Calculated properties

HfCr2CaO6 (R3) by r2SCAN+U => mean Bader basin volume V_Bader of Ca 11.2 Å3, mean Bader basin volume V_Bader of Cr 7.8 Å3, mean Bader basin volume V_Bader of Hf 10.4 Å3, mean Bader basin volume V_Bader of O 12.3 Å3
AuSn (Fm-3m) by DFT-r2SCAN => mean Bader basin volume V_Bader of Au 25.6 Å3, mean Bader basin volume V_Bader of Sn 20.5 Å3
AcK3Br6 (P21/c) by r2SCAN+rVV10 => mean Bader basin volume V_Bader of K 22.4 Å3, mean Bader basin volume V_Bader of Ac 25.3 Å3, mean Bader basin volume V_Bader of Br 46.4 Å3
C13H13Cl3CuN4O2 (P-1) by r2SCAN+rVV10 => mean Bader basin volume V_Bader of Cu 11.6 Å3, mean Bader basin volume V_Bader of C 9.6 Å3, mean Bader basin volume V_Bader of O 18.9 Å3, mean Bader basin volume V_Bader of N 13.0 Å3, mean Bader basin volume V_Bader of H 4.1 Å3, mean Bader basin volume V_Bader of Cl 30.6 Å3
ordered Mg0.5Hg0.5Se (R3m) by r2SCAN+rVV10 => mean Bader basin volume V_Bader of Mg 6.9 Å3, mean Bader basin volume V_Bader of Hg 26.8 Å3, mean Bader basin volume V_Bader of Se 38.1 Å3
Tc2ScU (P4/mmm) by DFT-r2SCAN => mean Bader basin volume V_Bader of U 18.4 Å3, mean Bader basin volume V_Bader of Sc 11.2 Å3, mean Bader basin volume V_Bader of Tc 21.2 Å3
Ba3NdRu2O9 (P63/m) by DFT-r2SCAN => mean Bader basin volume V_Bader of Ba 23.5 Å3, mean Bader basin volume V_Bader of Nd 15.7 Å3, mean Bader basin volume V_Bader of Ru 9.9 Å3, mean Bader basin volume V_Bader of O 13.6 Å3
Ru2Si (I4/mmm) by DFT-r2SCAN => mean Bader basin volume V_Bader of Ru 14.9 Å3, mean Bader basin volume V_Bader of Si 8.8 Å3
C16H16N4O6S2 (P-1) by r2SCAN+rVV10 => mean Bader basin volume V_Bader of C 10.5 Å3, mean Bader basin volume V_Bader of H 4.8 Å3, mean Bader basin volume V_Bader of O 17.5 Å3, mean Bader basin volume V_Bader of N 13.7 Å3, mean Bader basin volume V_Bader of S 5.1 Å3
GdLa2SbO7 (Imma) by DFT-r2SCAN => mean Bader basin volume V_Bader of La 18.6 Å3, mean Bader basin volume V_Bader of Gd 14.7 Å3, mean Bader basin volume V_Bader of Sb 9.2 Å3, mean Bader basin volume V_Bader of O 14.6 Å3
CuRb2F4 (Cmce) by r2SCAN+U => mean Bader basin volume V_Bader of Rb 25.0 Å3, mean Bader basin volume V_Bader of Cu 8.9 Å3, mean Bader basin volume V_Bader of F 14.7 Å3
Al3PdSc2 (R-3m) by DFT-r2SCAN => mean Bader basin volume V_Bader of Sc 12.3 Å3, mean Bader basin volume V_Bader of Pd 28.8 Å3, mean Bader basin volume V_Bader of Al 17.1 Å3
Ni4CoBa2Ge4 (C2/m) by DFT-r2SCAN => mean Bader basin volume V_Bader of Ba 27.7 Å3, mean Bader basin volume V_Bader of Co 11.7 Å3, mean Bader basin volume V_Bader of Ni 14.9 Å3, mean Bader basin volume V_Bader of Ge 21.4 Å3
Na2LaCO7P (P21/m) by DFT-r2SCAN => mean Bader basin volume V_Bader of Na 9.2 Å3, mean Bader basin volume V_Bader of La 18.6 Å3, mean Bader basin volume V_Bader of C 3.5 Å3, mean Bader basin volume V_Bader of P 2.9 Å3, mean Bader basin volume V_Bader of O 17.1 Å3
Zn8Mg3Sr3 (Immm) by DFT-r2SCAN => mean Bader basin volume V_Bader of Sr 19.7 Å3, mean Bader basin volume V_Bader of Mg 13.0 Å3, mean Bader basin volume V_Bader of Zn 26.0 Å3
NiTa4B (P4/mcc) by DFT-r2SCAN => mean Bader basin volume V_Bader of Ta 15.3 Å3, mean Bader basin volume V_Bader of Ni 14.1 Å3, mean Bader basin volume V_Bader of B 11.5 Å3
Au3V4Nb2C3 (C2/c) by DFT-r2SCAN => mean Bader basin volume V_Bader of Nb 12.7 Å3, mean Bader basin volume V_Bader of V 9.1 Å3, mean Bader basin volume V_Bader of Au 21.3 Å3, mean Bader basin volume V_Bader of C 11.0 Å3
Fe2BaF8 (C2) by r2SCAN+U => mean Bader basin volume V_Bader of Ba 24.0 Å3, mean Bader basin volume V_Bader of Fe 7.2 Å3, mean Bader basin volume V_Bader of F 14.1 Å3
AuLaBaTe3 (Pnma) by r2SCAN+rVV10 => mean Bader basin volume V_Bader of Ba 28.5 Å3, mean Bader basin volume V_Bader of La 22.8 Å3, mean Bader basin volume V_Bader of Au 26.9 Å3, mean Bader basin volume V_Bader of Te 41.2 Å3
PtRhNiNb (I-4m2) by DFT-r2SCAN => mean Bader basin volume V_Bader of Nb 12.0 Å3, mean Bader basin volume V_Bader of Ni 11.5 Å3, mean Bader basin volume V_Bader of Rh 15.5 Å3, mean Bader basin volume V_Bader of Pt 17.9 Å3
W2Si (Fddd) by DFT-r2SCAN => mean Bader basin volume V_Bader of W 15.4 Å3, mean Bader basin volume V_Bader of Si 12.5 Å3
SnAg2SrSe3S (P1) by r2SCAN+rVV10 => mean Bader basin volume V_Bader of Ag 21.7 Å3, mean Bader basin volume V_Bader of Sr 20.4 Å3, mean Bader basin volume V_Bader of Sn 18.7 Å3, mean Bader basin volume V_Bader of Se 31.6 Å3, mean Bader basin volume V_Bader of S 28.5 Å3
Zn6Ag6Ca (Immm) by DFT-r2SCAN => mean Bader basin volume V_Bader of Ca 13.7 Å3, mean Bader basin volume V_Bader of Ag 19.5 Å3, mean Bader basin volume V_Bader of Zn 14.4 Å3
Bi2Ga (P6/mmm) by r2SCAN+rVV10 => mean Bader basin volume V_Bader of Ga 24.6 Å3, mean Bader basin volume V_Bader of Bi 31.0 Å3
CuNi3La3 (Cmcm) by DFT-r2SCAN => mean Bader basin volume V_Bader of La 23.2 Å3, mean Bader basin volume V_Bader of Ni 18.5 Å3, mean Bader basin volume V_Bader of Cu 18.0 Å3
SnCuPdY (F-43m) by DFT-r2SCAN => mean Bader basin volume V_Bader of Y 14.4 Å3, mean Bader basin volume V_Bader of Pd 21.2 Å3, mean Bader basin volume V_Bader of Cu 16.4 Å3, mean Bader basin volume V_Bader of Sn 22.6 Å3
Sn6InCo4 (I-42m) by DFT-r2SCAN => mean Bader basin volume V_Bader of Co 13.9 Å3, mean Bader basin volume V_Bader of In 21.4 Å3, mean Bader basin volume V_Bader of Sn 21.5 Å3
Fe2P2O7 (P21/c) by r2SCAN+U => mean Bader basin volume V_Bader of Fe 10.5 Å3, mean Bader basin volume V_Bader of P 2.7 Å3, mean Bader basin volume V_Bader of O 14.0 Å3
V2Pd8Sb (C2/m) by DFT-r2SCAN => mean Bader basin volume V_Bader of V 10.3 Å3, mean Bader basin volume V_Bader of Pd 16.2 Å3, mean Bader basin volume V_Bader of Sb 17.1 Å3
LaCu2SnSb (P4/nmm) by DFT-r2SCAN => mean Bader basin volume V_Bader of La 23.3 Å3, mean Bader basin volume V_Bader of Cu 16.0 Å3, mean Bader basin volume V_Bader of Sn 24.5 Å3, mean Bader basin volume V_Bader of Sb 27.9 Å3
C24H20N2O6 (P-1) by r2SCAN+rVV10 => mean Bader basin volume V_Bader of C 9.9 Å3, mean Bader basin volume V_Bader of H 5.2 Å3, mean Bader basin volume V_Bader of O 16.6 Å3, mean Bader basin volume V_Bader of N 14.7 Å3
Ba2SrTi2O7 (I4/mmm) by DFT-r2SCAN => mean Bader basin volume V_Bader of Ba 22.8 Å3, mean Bader basin volume V_Bader of Sr 15.7 Å3, mean Bader basin volume V_Bader of Ti 6.8 Å3, mean Bader basin volume V_Bader of O 13.1 Å3